Calculated properties

[r²SCAN+rVV10 on rescaled r²SCAN geometries] zirconium diboride [P6/mmm], carbon trapped by the zirconium vacancy, C coordinated to 3 B, host B in off-lattice positions (remark: not checked against measurements): binding energy of interstitial C to the vacancy (positive if they attract, without zero-point energy) = 1.19 eV, binding energy of interstitial C to the vacancy (positive if they attract, with zero-point energy from r2SCAN) = 1.24 eV